Calculated properties

formula & case & functional & remark & result \\
\hline
N,N'-dimethylacetamidinate complex Al(Me-amd)(C₂H₅)₂ adsorbed on the Al-terminated (101̄1) surface of Ni₂Al₃ & Me-amd: N,N'-dimethylacetamidinate & rev-vdW-DF2 & - & shortest bond from adsorbate N to surface Al 2.01 Å; shortest bond from adsorbate C to surface Al 2.05 Å; longest Al-C bond length within the adsorbate 2.48 Å; longest C-C bond length within the adsorbate 1.54 Å; Al-N bond length within the adsorbate 1.98 Å; longest C-N bond length within the adsorbate 1.56 Å \\
thermal ALD cycle WCl₅ / purge / (CH₃)₂NNH₂ / purge for W on W(110) & doses: 10 Pa for 2 s then 100 Pa for 10 s, with 5 s purges & a mean-field microkinetic model on optB88-vdW//rev-vdW-DF2 (worse than guessing on published processes) & this model missed its lab check; saturation is unsure, as dense layers rebuild the surface; no growth of W, with solid WCl3 favoured; that may be false, as this functional puts deposition too far uphill & net W growth per cycle (200 °C) 0.00 atoms/nm² \\
bare Ru(0001) & F atom (bonded to S; one of 2 alike) of intact adsorbed SF4, coverage 0.99 per nm² & r2SCAN ΔSCF on r2SCAN+rVV10 geometries & not checked against measurements; at best metastable, as a reacted form is lower & core-level F 1s binding-energy shift (relative to F bonded to S in gaseous SF4, F-S 1.56 Å, after adding the adsorbate-free surface's work function) -5.57 eV; initial-state part of the F 1s shift (relative to F bonded to S in gaseous SF4, F-S 1.56 Å, after adding the adsorbate-free surface's work function) -2.00 eV; final-state (screening) part of the F 1s shift (relative to F bonded to S in gaseous SF4, F-S 1.56 Å, after adding the adsorbate-free surface's work function) -3.57 eV \\
Si(100)-(2×1), with one F on each dimer atom & etch step (*Si)2SiF2 + Cl(g) → (*Si)SiClF2 + *Si• (Cl• breaking the Si-Si back bond; once the site has reacted with 1 F2), 1.18 nm² cell & RPBE//r2SCAN+rVV10 & not checked against measurements; the path was followed in a higher electronic state; without the halogen atom's spin-orbit coupling & reaction energy (from the separated reactants to the product) -1.56 eV \\